Calculated properties

formula; symmetry; theory; remark; result
Zr₃Co₂Pd; P4/mmm; r2SCAN meta-GGA; -; "colour CIELAB (L*) 75; colour CIELAB (a*) -1; colour CIELAB (b*) 5; colour CIELAB (C*) 5"
TaCr; P6₃/mmc; r2SCAN meta-GGA; -; "states at the Fermi level per eV per atom of its element (Ta 5d) 0.38; states at the Fermi level per eV per atom of its element (Cr 3d) 0.72"
Eu3AsSe2; Immm; r²SCAN+rVV10; -; "mean Bader charge (Eu) 1.51 e; mean Bader charge (As) -1.73 e; mean Bader charge (Se) -1.40 e"
Mo₁₂PtSi₃; Pmmm; r2SCAN meta-GGA; -; "absorption of a small sphere in water (400 to 700 nm) 8.8 μm²/μm³; absorption of a small sphere in water (700 to 1350 nm) 3.1 μm²/μm³"
Zr₄CuInC₂; P6̄m2; r2SCAN meta-GGA; -; "colour CIELAB (L*) 70; colour CIELAB (a*) 5; colour CIELAB (b*) -7; colour CIELAB (C*) 8"
CaLaAuGe; F4̄3m; HSE06 hybrid DFT; -; theoretical band gap with spin-orbit coupling 0.00 eV
ZrGeTe; P4/nmm; r2SCAN meta-GGA; -; "field gradient Vzz (Zr) 2.30 ×10²¹ V/m²; field gradient's asymmetry (Zr) 0.00; quadrupole coupling size (Zr) 9.79 MHz; highest NQR line (Zr) 2.94 MHz; field gradient Vzz (Ge) -16.6 ×10²¹ V/m²; field gradient's asymmetry (Ge) 0.00"
Ag₂SnV₃S₆; P6̄2m; r2SCAN meta-GGA; -; states at the Fermi level 0.57 per eV per atom
C₁₂H₈CdN₈; C2/c; r²SCAN + spin-orbit coupling; -; r2SCAN gap with the coupling 2.49 eV
Pd₉In₂Te; P4/mmm; r2SCAN meta-GGA; -; "reflectance (450 nm) 62 %; reflectance (550 nm) 63 %; reflectance (633 nm) 63 %; reflectance (650 nm) 63 %"
Hf₂Zr₁₃; P1̄; r2SCAN meta-GGA; -; "mean Bader charge (Hf) -1.00 e; mean Bader charge (Zr) 0.15 e"
Li₂VO₂F; C2/m; r2SCAN meta-GGA; -; "Neel temperature 195 K; mean field temperature 471 K; Curie Weiss temperature -161 K; magnon bandwidth 197 meV; fastest magnon speed 34 km/s; slowest magnon speed 0.68 km/s"
Fe₄Al₂C; I4₁/amd; r2SCAN meta-GGA; -; "field gradient Vzz (Al) -1.50 ×10²¹ V/m²; field gradient's asymmetry (Al) 0.07; quadrupole coupling size (Al) 5.32 MHz; highest NQR line (Al) 1.60 MHz; field gradient Vzz (C) -0.17 ×10²¹ V/m²; field gradient's asymmetry (C) 0.73"
Rb₃DyTm₂Te₆; C2/m; r²SCAN+rVV10; -; "nearest neighbours (Tm–Te) 3.06 Å; nearest neighbours (Dy–Te) 3.09 Å; nearest neighbours (Rb–Te) 3.59 Å"
Y₂ScAg; Imm2; r2SCAN meta-GGA; -; "shear modulus 30.9 GPa; Young's modulus 77.9 GPa; Poisson ratio 0.26; density 5.18 g/cm³; hydrostatic bulk modulus 54.0 GPa; universal anisotropy index 0.19"
CsAg₂MoCl₈; P1̄; r²SCAN+U+rVV10; -; "mean Bader charge (Cs) 0.89 e; mean Bader charge (Ag) 0.73 e; mean Bader charge (Mo) 2.00 e; mean Bader charge (Cl) -0.54 e"
Rb2Na2SeS; P4mm; r²SCAN+rVV10; -; bulk modulus 24 GPa
C₁₂H₁₉N₅O₂; P1̄; r²SCAN+rVV10; -; distance to the next valence band 0.00 eV
FeNbO4; C2/m; r²SCAN+U; -; "energy above hull 0.0 meV/atom; density 4.60 g/cm³"
TmZn₃; Pnma; r2SCAN meta-GGA; -; energy of formation -0.41 eV per atom
KLi₃TiO₄; P1̄; r2SCAN meta-GGA; -; "nearest neighbours (Ti–O) 1.82 Å; nearest neighbours (Li–O) 1.92 Å; nearest neighbours (K–O) 2.72 Å"
Hf₂NbCu; P4/mmm; r2SCAN meta-GGA; elastically unstable; density 11.6 g/cm³
Rb₂CoRh₂S₄; Fmmm; r2SCAN meta-GGA; -; "hole mass (along a) 1.4 m_e; hole mass (along b) 2.0 m_e; hole mass (along c) 2.0 m_e"
HfTi₂O₆; C2/m; HSE06 hybrid DFT; -; theoretical band gap 4.70 eV